First-principles data

Crystal, Space group, System, Functional, Remark, Result
Ti2CN, C2/m, -, LDA, -, density of states within about 0.2 eV of the Fermi energy 0.325 states/eV per atom
FeNi5, Cmmm, +3% uniaxial strain along [001], r2SCAN, -, density of states within about 0.2 eV of the Fermi energy 0.704 states/eV per atom; DOS spin polarization near EF -59.57 %; maximum site-projected spin moment 3.100 μ_B
CaNi2AlSi, I-4m2, -, PBEsol, -, density of states within about 0.2 eV of the Fermi energy 0.562 states/eV per atom
PdLi6, R-3m, -, MS-PBEl, -, density of states within about 0.2 eV of the Fermi energy 0.354 states/eV per atom
Zr4CdC2As, P-6m2, -, LDA, -, density of states within about 0.2 eV of the Fermi energy 0.634 states/eV per atom
beta-USi2, -, ε_biax = +1% in the (10-10) plane, PBEsol+SOC, -, density of states within about 0.2 eV of the Fermi energy 1.809 states/eV per atom; maximum site-projected spin moment 0.941 μ_B; maximum absolute site-resolved orbital moment m_orb 1.377 μ_B
YCo2NiGa4, R-3m, "-1.5% strain along the [0001] axis, no transverse cell relaxation", HISS, -, density of states within about 0.2 eV of the Fermi energy 0.337 states/eV per atom
AlSb, Cmcm, -, LDA, -, density of states within about 0.2 eV of the Fermi energy 0.336 states/eV per atom; mean Fermi velocity ⟨vF⟩ 8.428 10⁵ m/s
ScNb3C2P2, P3m1, uniaxial strain ε = +1% along [1-100], PBEsol, -, density of states within about 0.2 eV of the Fermi energy 0.228 states/eV per atom; strain energy Es 1.185 meV/atom; applied uniaxial stress (σ > 0 for tension) 2.814 GPa
Cd2Sn2Se3Te, P4mm, lattice parameters set to Pb2Sn2Se3Te values, TASK, -, density of states within about 0.2 eV of the Fermi energy 0.044 states/eV per atom
Mo, Fd-3m, -, r2SCAN, -, density of states within about 0.2 eV of the Fermi energy 1.361 states/eV per atom
W3B4, Immm, -, LDA, -, density of states within about 0.2 eV of the Fermi energy 0.380 states/eV per atom
La2Cu2Au3, C2/m, -, SG4, -, density of states within about 0.2 eV of the Fermi energy 0.609 states/eV per atom
Zr2V2Ge3, C2/m, -, LDA, -, density of states within about 0.2 eV of the Fermi energy 0.546 states/eV per atom
SrMg2Ag, Cmcm, -, r2SCAN, "doubtful: the k-mesh, or the interpolation on it, may be too coarse", density of states within about 0.2 eV of the Fermi energy 0.507 states/eV per atom
MgRuAl, Amm2, on the lattice of MgRuGa, LDA, -, density of states within about 0.2 eV of the Fermi energy 0.372 states/eV per atom
UPAs, P4/nmm, -, r2SCAN, -, density of states within about 0.2 eV of the Fermi energy 0.935 states/eV per atom; DOS spin polarization near EF 72.90 %; maximum site-projected spin moment 1.679 μ_B
La2CoSiGe, Cm, uniaxial strain ε = -2.4% along [100], PBEsol, -, density of states within about 0.2 eV of the Fermi energy 0.796 states/eV per atom; strain energy Es 3.019 meV/atom; applied uniaxial stress (σ > 0 for tension) -1.887 GPa
Pd4Cd3Al, I4/mmm, -, vdW-DF-cx, -, density of states within about 0.2 eV of the Fermi energy 0.366 states/eV per atom
Nb4CrMoB4, P4/m, -, r2SCAN, -, density of states within about 0.2 eV of the Fermi energy 0.315 states/eV per atom
In3AuAl3Ge2, P-62m, ε_biax = +1.2% in the (10-10) plane, LDA, -, density of states within about 0.2 eV of the Fermi energy 0.390 states/eV per atom
Hf3SiO, Cmcm, under 6 GPa, v2-sregTM, -, density of states within about 0.2 eV of the Fermi energy 0.289 states/eV per atom
Ca2CoPtN, P4/mmm, -, HSEsol, -, density of states within about 0.2 eV of the Fermi energy 0.190 states/eV per atom; modulus of rigidity (Hill average) 50.93 GPa; Young's modulus (Voigt–Reuss–Hill average) 130.8 GPa; stiffness matrix element C11 157.4 GPa; stiffness matrix element C12 37.34 GPa; stiffness matrix element C13 54.00 GPa
Heusler FeCo2Ge, Fm-3m, -2% biaxial strain in the (110) plane, r2SCAN, "doubtful: the average over energy may be far from the value at the Fermi level itself, and can even change the other way", density of states within about 0.2 eV of the Fermi energy 0.171 states/eV per atom; mean Fermi velocity ⟨vF⟩ 8.894 10⁵ m/s; DOS spin polarization near EF 70.77 %
A15 Nb3Si, Pm-3n, "under biaxial strain of +2.4% in the (111) plane, other dimensions fixed", rSCAN, -, density of states within about 0.2 eV of the Fermi energy 1.325 states/eV per atom
TiVMo2N4, P3m1, lattice parameters set to ZrVMo2N4 values, LDA, -, density of states within about 0.2 eV of the Fermi energy 0.498 states/eV per atom
TiSnPtSe6, P3m1, uniaxial strain ε = +2% along [1-100], rev-vdW-DF2, -, density of states within about 0.2 eV of the Fermi energy 0.270 states/eV per atom; strain energy Es 2.779 meV/atom; applied uniaxial stress (σ > 0 for tension) 1.924 GPa
Ag2CuAl5, Cmmm, "under biaxial strain of -2.25% in the (010) plane, other dimensions fixed", r2SCAN, -, density of states within about 0.2 eV of the Fermi energy 0.325 states/eV per atom; average of the two in-plane principal stresses (tension taken as positive) -6.635 GPa
Ge3Si2C, Cm, under 6 GPa, PBEsol, -, density of states within about 0.2 eV of the Fermi energy 0.107 states/eV per atom
Co4Ni, Immm, ε_biax = +1.6% in the (100) plane, r2SCAN, -, density of states within about 0.2 eV of the Fermi energy 0.884 states/eV per atom; DOS spin polarization near EF -70.15 %; maximum site-projected spin moment 1.943 μ_B
Ta5Nb2, I4/mmm, ε_biax = -4.5% in the (001) plane, LDA, "doubtful: the average over energy may be far from the value at the Fermi level itself, and can even change the other way", density of states within about 0.2 eV of the Fermi energy 1.359 states/eV per atom
W3CrB4, Imm2, "+1.5% strain along the [100] axis, no transverse cell relaxation", MS-B86bl, -, density of states within about 0.2 eV of the Fermi energy 0.407 states/eV per atom